Calculated properties

* La3Au3Bi4 in I-43d: r2SCAN+rVV10 K/G 1.93, longitudinal wave speed cL 3.37 km s⁻¹, transverse elastic wave velocity vt 1.87 km s⁻¹, Debye velocity 2.08 km s⁻¹, characteristic Debye temperature Θ 205 K, lower limit of lattice thermal conductivity 0.43 W/(m·K)
* Cr2PdO6 in Pnnm, orthorhombic: r2SCAN+U K/G 1.94, longitudinal wave speed cL 7.21 km s⁻¹, transverse elastic wave velocity vt 3.99 km s⁻¹, Debye velocity 4.44 km s⁻¹, characteristic Debye temperature Θ 608 K, lower limit of lattice thermal conductivity 1.8 W/(m·K)
* V2Mn2BaO8 in R-3, rhombohedral: r2SCAN+U K/G 1.87, longitudinal wave speed cL 5.21 km s⁻¹, transverse elastic wave velocity vt 2.91 km s⁻¹, Debye velocity 3.24 km s⁻¹, characteristic Debye temperature Θ 407 K, lower limit of lattice thermal conductivity 1.1 W/(m·K)
* GaTi5Sb3 in P6_3/mcm, hexagonal: DFT-r2SCAN (remark: metallic, and in good metals electrons carry most of the heat) K/G 1.63, longitudinal wave speed cL 5.68 km s⁻¹, transverse elastic wave velocity vt 3.30 km s⁻¹, Debye velocity 3.66 km s⁻¹, characteristic Debye temperature Θ 417 K, lower limit of lattice thermal conductivity 1.0 W/(m·K)
* Zn3Ni4Mn in R-3m, rhombohedral: DFT-r2SCAN (remark: metallic, and in good metals electrons carry most of the heat) K/G 2.44, longitudinal wave speed cL 5.44 km s⁻¹, transverse elastic wave velocity vt 2.80 km s⁻¹, Debye velocity 3.14 km s⁻¹, characteristic Debye temperature Θ 411 K, lower limit of lattice thermal conductivity 1.2 W/(m·K)
* AuNi3N in Pm-3m, cubic: DFT-r2SCAN (remark: metallic, and in good metals electrons carry most of the heat) K/G 3.15, longitudinal wave speed cL 5.21 km s⁻¹, transverse elastic wave velocity vt 2.46 km s⁻¹, Debye velocity 2.77 km s⁻¹, characteristic Debye temperature Θ 371 K, lower limit of lattice thermal conductivity 1.1 W/(m·K)
* corundum-type Ta2Mg4O9: DFT-r2SCAN K/G 1.90, longitudinal wave speed cL 6.69 km s⁻¹, transverse elastic wave velocity vt 3.72 km s⁻¹, Debye velocity 4.14 km s⁻¹, characteristic Debye temperature Θ 559 K, lower limit of lattice thermal conductivity 1.6 W/(m·K)
* Au2Ca2Ba in Cmc2_1, orthorhombic: DFT-r2SCAN (remark: metallic, and in good metals electrons carry most of the heat) K/G 2.86, longitudinal wave speed cL 2.62 km s⁻¹, transverse elastic wave velocity vt 1.28 km s⁻¹, Debye velocity 1.44 km s⁻¹, characteristic Debye temperature Θ 135 K, lower limit of lattice thermal conductivity 0.29 W/(m·K)